Simulation summary

## elementary step CH2CCHC* + * → CHCCHC* + H* on Rh(100)
harmonic transition-state theory on optB88-vdW//rev-vdW-DF2 results
remark: the same calculation in rev-vdW-DF2 missed its lab check on barriers
log10(k_1/s⁻¹), forward step, T = 200 °C: 10.7
log10(k_1/s⁻¹), forward step, T = 300 °C: 11.1
log10(k_1/s⁻¹), forward step, T = 400 °C: 11.4
log10 of the reverse rate coefficient in s⁻¹ per surface site at 300 °C, for unit coverages of the reacting species: 7.0

## Al(C2H5)3Cl_ads + Cu_ads → Al(C2H5)2Cl_ads + Cu(C2H5)_ads on the θ-CuAl2(101) surface terminated by both Al and Cu
harmonic transition-state theory on optB88-vdW//rev-vdW-DF2 results
remark: the same calculation in rev-vdW-DF2 missed its lab check on barriers; only an estimate, as no saddle converged
log10 k_fwd (s⁻¹ per site, unit coverages) at 200 °C: 8.2
log10 k_fwd (s⁻¹ per site, unit coverages) at 300 °C: 8.8
log10 k_fwd (s⁻¹ per site, unit coverages) at 400 °C: 9.2
log10 of the reverse rate coefficient in s⁻¹ per surface site at 300 °C, for unit coverages of the reacting species: 4.7

## the reaction Ru(Me-amd)2(CO)2* → Ru(Me-amd)(CO)2* + Me-amd* on Ru(10-15) precovered with 11.8 H per nm², 1.69 nm² cell, Me-amd: N,N'-dimethylacetamidinate
harmonic transition-state theory on rev-vdW-DF2 results
remark: this method missed its lab check on clean surfaces' barriers; an adsorbed state may be short-lived; the barrier may be far too high, as the path may not begin at the reactant's lowest pose; the saddle has no imaginary mode on a rigid slab; may be too fast, as any rise to the separated fragments isn't counted
log10(k_1/s⁻¹), forward step, T = 200 °C: 6.4
log10(k_1/s⁻¹), forward step, T = 300 °C: 7.6
log10(k_1/s⁻¹), forward step, T = 400 °C: 8.4

## the reaction MoH2Cp2* → MoH2(Cp)* + (Cp)* on Mo(321) precovered with 6.6 CO per nm², 1.67 nm² cell
harmonic transition-state theory on RPBE//rev-vdW-DF2 results
remark: an adsorbate's ring lies on the surface, and has nearly left its metal; the barrier may be too high, as the path starts above the reactants' lowest state; may be too fast, as any rise to the separated fragments isn't counted
log10(k_1/s⁻¹), forward step, T = 200 °C: 4.8
log10(k_1/s⁻¹), forward step, T = 300 °C: 6.2
log10(k_1/s⁻¹), forward step, T = 400 °C: 7.2

## dissociation of adsorbed Si3H8 into adsorbed SiH3SiH2 and SiH3 on the Si-terminated (112) surface of tetragonal WSi2 carrying 4.0 N(CH3)2 per nm², 1.24 nm² cell
harmonic transition-state theory on rev-vdW-DF2 results
remark: this method missed its lab check on clean surfaces' barriers
log10(k_1/s⁻¹), forward step, T = 200 °C: -8.0
log10(k_1/s⁻¹), forward step, T = 300 °C: -4.7
log10(k_1/s⁻¹), forward step, T = 400 °C: -2.5
log10 of the reverse rate coefficient in s⁻¹ per surface site at 300 °C, for unit coverages of the reacting species: -8.0
decadic logarithm of the reactive sticking coefficient at 300 °C in the absence of blocking by the layer: -17.9

## the reaction MoO2Br2* → MoO2Br* + Br* on Si-terminated Mo3Si(110) precovered with 14.8 H per nm², 1.35 nm² cell
harmonic transition-state theory on rev-vdW-DF2 results
remark: this method missed its lab check on clean surfaces' barriers; the layer rearranges into a higher form than its reference, and a lower one may exist; the barrier may be too high, as the path starts above the reactants' lowest state; may be too fast, as any rise to the separated fragments isn't counted
log10(k_1/s⁻¹), forward step, T = 200 °C: -2.0
log10(k_1/s⁻¹), forward step, T = 300 °C: 0.7
log10(k_1/s⁻¹), forward step, T = 400 °C: 2.5

## SiClOCH(CH3)2(ads) → SiOCH(CH3)2(ads) + Cl(ads) on C54-TiSi2(131) (Si/Ti termination, a < b < c)
harmonic transition-state theory on RPBE//rev-vdW-DF2 results
remark: no saddle, and the path may rise further
log10(k_1/s⁻¹), forward step, T = 200 °C: 12.3
log10(k_1/s⁻¹), forward step, T = 300 °C: 12.4
log10(k_1/s⁻¹), forward step, T = 400 °C: 12.4
log10 of the reverse rate coefficient in s⁻¹ per surface site at 300 °C, for unit coverages of the reacting species: 7.0

## reaction Co(tmeda)* → Co* + tmeda* on Co/Si-terminated CoSi2(110), tmeda: tetramethylethylenediamine
harmonic transition-state theory on r2SCAN+rVV10//rev-vdW-DF2 results
remark: the same calculation in rev-vdW-DF2 missed its lab check on barriers; the saddle is mainly another motion than the bond's breaking
log10(k_1/s⁻¹), forward step, T = 200 °C: 7.5
log10(k_1/s⁻¹), forward step, T = 300 °C: 8.4
log10(k_1/s⁻¹), forward step, T = 400 °C: 9.1
log10 of the reverse rate coefficient in s⁻¹ per surface site at 300 °C, for unit coverages of the reacting species: 4.2

## the reaction Ni(CH2CHCH2)(Cp)* → Ni(Cp)* + CH2CHCH2* on Al/Ni-terminated NiAl(110) precovered with 10.7 H per nm², 0.94 nm² cell
harmonic transition-state theory on RPBE//rev-vdW-DF2 results
remark: DFT didn't follow the whole path; may be too fast, as any rise to the separated fragments isn't counted; the reactant is unbound in this method, so this means little
log10(k_1/s⁻¹), forward step, T = 200 °C: 1.3
log10(k_1/s⁻¹), forward step, T = 300 °C: 3.2
log10(k_1/s⁻¹), forward step, T = 400 °C: 4.6

## elementary step CH2CCH(CH2)O* + * → CH2CH(O)CCH* + H* on Ir(100)
harmonic transition-state theory on optB88-vdW//rev-vdW-DF2 results
remark: the same calculation in rev-vdW-DF2 missed its lab check on barriers
log10(k_1/s⁻¹), forward step, T = 200 °C: 9.7
log10(k_1/s⁻¹), forward step, T = 300 °C: 10.3
log10(k_1/s⁻¹), forward step, T = 400 °C: 10.7
log10 of the reverse rate coefficient in s⁻¹ per surface site at 300 °C, for unit coverages of the reacting species: 7.1

## the reaction SiH3N(CH3)2* → SiH2N(CH3)2* + H* on Ni/Si-terminated NiSi(111) precovered with 7.8 Ni per nm², 1.16 nm² cell
harmonic transition-state theory on optB88-vdW//rev-vdW-DF2 results
remark: the same calculation in rev-vdW-DF2 missed its lab check on clean surfaces' barriers; an adsorbed state may be short-lived; it may split as it lands; may be too fast, as any rise to the separated fragments isn't counted
log10(k_1/s⁻¹), forward step, T = 200 °C: 13.0
log10(k_1/s⁻¹), forward step, T = 300 °C: 13.0
log10(k_1/s⁻¹), forward step, T = 400 °C: 13.1

## the reaction AlHBr* → AlBr* + H* on Al-terminated D023-ZrAl3(110)
harmonic transition-state theory on optB88-vdW//rev-vdW-DF2 results
remark: the same calculation in rev-vdW-DF2 missed its lab check on barriers
log10(k_1/s⁻¹), forward step, T = 200 °C: 10.7
log10(k_1/s⁻¹), forward step, T = 300 °C: 11.2
log10(k_1/s⁻¹), forward step, T = 400 °C: 11.6
log10 of the reverse rate coefficient in s⁻¹ per surface site at 300 °C, for unit coverages of the reacting species: 12.0